Within HSE06, Pt2ZnAl2 (P-3m1) (at 8 GPa) is found to have a calculated band gap of 0.00 eV.